## Mg2IrAl [P63/mmc, no. 194], 193Ir nuclear gamma resonance (NGR) spectrum
r2SCAN meta-GGA results
quadrupole splitting ΔEQ of Ir: -1.35 mm/s
iridium electric field gradient (Vzz): -8.74 ×10²¹ V/m²
asymmetry parameter of the electric field gradient at Ir: 0.00

## Hf2Ir2Sn [P4/mbm], 193Ir Mössbauer spectrum
r2SCAN meta-GGA results
quadrupole splitting ΔEQ of Ir: -2.40 mm/s
iridium electric field gradient (Vzz): -15.2 ×10²¹ V/m²
asymmetry parameter of the electric field gradient at Ir: 0.37

## Ag5AuSe3 [P-1, no. 2], 197Au nuclear gamma resonance (NGR) spectrum
r2SCAN meta-GGA results
quadrupole splitting ΔEQ of Au: 2.71 mm/s
gold electric field gradient (Vzz): 24.6 ×10²¹ V/m²
asymmetry parameter of the electric field gradient at Au: 0.48

## 6H-LiBa3Ir2O9, 193Ir nuclear gamma resonance (NGR) spectrum
r2SCAN meta-GGA results
quadrupole splitting ΔEQ of Ir: 2.18 mm/s
iridium electric field gradient (Vzz): 14.0 ×10²¹ V/m²
asymmetry parameter of the electric field gradient at Ir: 0.26

## RuIr [P-6m2, no. 187], 193Ir nuclear gamma resonance (NGR) spectrum
r2SCAN meta-GGA results
quadrupole splitting ΔEQ of Ir: -0.19 mm/s
iridium electric field gradient (Vzz): -1.25 ×10²¹ V/m²
asymmetry parameter of the electric field gradient at Ir: 0.00

## Cu3AuSn [P213, no. 198], 197Au nuclear gamma resonance (NGR) spectrum
r2SCAN meta-GGA results
quadrupole splitting ΔEQ of Au: -0.17 mm/s
gold electric field gradient (Vzz): -1.64 ×10²¹ V/m²
asymmetry parameter of the electric field gradient at Au: 0.00

## BaAu2GeSe2S2 [C2], 197Au Mössbauer spectrum
r²SCAN+rVV10 results
quadrupole splitting ΔEQ of Au: -4.51 mm/s
gold electric field gradient (Vzz): -42.5 ×10²¹ V/m²
asymmetry parameter of the electric field gradient at Au: 0.06

## Cu12AuGa3 [P4/mmm, no. 123], 197Au nuclear gamma resonance (NGR) spectrum
r2SCAN meta-GGA results
quadrupole splitting ΔEQ of Au: 0.16 mm/s

## Ti2Mn2Ir2ZnAl [P-4m2, no. 115], 193Ir nuclear gamma resonance (NGR) spectrum
r2SCAN meta-GGA results
quadrupole splitting ΔEQ of Ir: -0.47 mm/s
iridium electric field gradient (Vzz): -2.95 ×10²¹ V/m²
asymmetry parameter of the electric field gradient at Ir: 0.38

## IrPdSn2 [Pmc21, no. 26], 193Ir nuclear gamma resonance (NGR) spectrum
r2SCAN meta-GGA results
quadrupole splitting ΔEQ of Ir: -2.66 mm/s
iridium electric field gradient (Vzz): -17.0 ×10²¹ V/m²
asymmetry parameter of the electric field gradient at Ir: 0.34

## Ba2IrPd3Sn4 [P-4m2], 193Ir Mössbauer spectrum
r2SCAN meta-GGA results
quadrupole splitting ΔEQ of Ir: 0.06 mm/s

## PdAuBi6 [R-3, no. 148], 197Au nuclear gamma resonance (NGR) spectrum
r²SCAN+rVV10 results
quadrupole splitting ΔEQ of Au: 1.14 mm/s
gold electric field gradient (Vzz): 10.8 ×10²¹ V/m²
asymmetry parameter of the electric field gradient at Au: 0.00